At the r2SCAN shifted to the HSE06 gap level, RhVO4 (Cmcm) shows a computed excess of the optical onset over the energy gap of 0.80 eV, a direct absorption onset at α = 10 μm⁻¹ of 3.26 eV, a direct absorption coefficient at 589 nm of 0.00 per μm and a photovoltaic efficiency limit of a 0.5 μm film from direct optical transitions of 6.9 %.
According to r2SCAN+rVV10 shifted to the HSE06 gap, monoclinic Na₂NpSbTe₄ (P2/m) has a computed excess of the optical onset over the energy gap of 0.53 eV, a direct absorption onset at α = 10 μm⁻¹ of 2.42 eV, a direct absorption coefficient at 589 nm of 3.1 per μm and a photovoltaic efficiency limit of a 0.5 μm film from direct optical transitions of 18.1 %.
At the r2SCAN+rVV10 shifted to the HSE06 gap level, monoclinic Na₂YSbSe₄ (P2/m) shows a computed excess of the optical onset over the energy gap of 0.37 eV, a direct absorption onset at α = 10 μm⁻¹ of 2.64 eV, a direct absorption coefficient at 589 nm of 1.1 per μm and a photovoltaic efficiency limit of a 0.5 μm film from direct optical transitions of 16.6 %.
According to r2SCAN shifted to the HSE06 gap, tetragonal YBiO₄ (I4₁/a) has a computed excess of the optical onset over the energy gap of 0.07 eV, a direct absorption onset at α = 10 μm⁻¹ of 3.08 eV, a direct absorption coefficient at 589 nm of 0.00 per μm and a photovoltaic efficiency limit of a 0.5 μm film from direct optical transitions of 11.2 %.
At the r2SCAN+rVV10 shifted to the HSE06 gap level, tetragonal Ca₄SbTe₂I (I4/mmm) shows a computed excess of the optical onset over the energy gap of 0.20 eV, a direct absorption onset at α = 10 μm⁻¹ of 2.66 eV, a direct absorption coefficient at 589 nm of 2.3 per μm and a photovoltaic efficiency limit of a 0.5 μm film from direct optical transitions of 20.1 %.
At the r2SCAN shifted to the HSE06 gap level, Sr2ZnTiS5 (Cmc21) shows a computed excess of the optical onset over the energy gap of 0.14 eV, a direct absorption onset at α = 10 μm⁻¹ of 2.16 eV, a direct absorption coefficient at 589 nm of 6.5 per μm and a photovoltaic efficiency limit of a 0.5 μm film from direct optical transitions of 29.2 %.
According to r2SCAN+rVV10 shifted to the HSE06 gap, tetragonal Ag₂ICl (I-42d) has a computed excess of the optical onset over the energy gap of 0.03 eV, a direct absorption onset at α = 10 μm⁻¹ of 4.19 eV, a direct absorption coefficient at 589 nm of 0.00 per μm and a photovoltaic efficiency limit of a 0.5 μm film from direct optical transitions of 11.1 %.
According to r2SCAN+U shifted to the HSE06 gap, monoclinic MnTiO₄ (P2₁/c) has a computed excess of the optical onset over the energy gap of 0.55 eV, a direct absorption onset at α = 10 μm⁻¹ of 3.07 eV, a direct absorption coefficient at 589 nm of 0.00 per μm and a photovoltaic efficiency limit of a 0.5 μm film from direct optical transitions of 5.8 %.
At the r2SCAN+U shifted to the HSE06 gap level, Li2Co3O6 (Cc) shows a computed excess of the optical onset over the energy gap of 0.04 eV, a direct absorption onset at α = 10 μm⁻¹ of 2.77 eV, a direct absorption coefficient at 589 nm of 0.00 per μm and a photovoltaic efficiency limit of a 0.5 μm film from direct optical transitions of 8.5 %.
At the r2SCAN shifted to the HSE06 gap level, Cs2LiRuH6 (P-3m1) shows a computed excess of the optical onset over the energy gap of 0.20 eV, a direct absorption onset at α = 10 μm⁻¹ of 6.01 eV, a direct absorption coefficient at 589 nm of 0.00 per μm and a photovoltaic efficiency limit of a 0.5 μm film from direct optical transitions of 3.4 %.
At the r2SCAN+U shifted to the HSE06 gap level, Tl3Fe2PaO6 (P-3m1) shows a computed excess of the optical onset over the energy gap of 0.15 eV, a direct absorption onset at α = 10 μm⁻¹ of 2.58 eV, a direct absorption coefficient at 589 nm of 0.00 per μm and a photovoltaic efficiency limit of a 0.5 μm film from direct optical transitions of 12.0 %.
At the r2SCAN shifted to the HSE06 gap level, monoclinic Rb₂KRuF₆ (C2/m) shows a computed excess of the optical onset over the energy gap of 4.47 eV, a direct absorption onset at α = 10 μm⁻¹ of 7.46 eV, a direct absorption coefficient at 589 nm of 0.00 per μm and a photovoltaic efficiency limit of a 0.5 μm film from direct optical transitions of 0.2 %.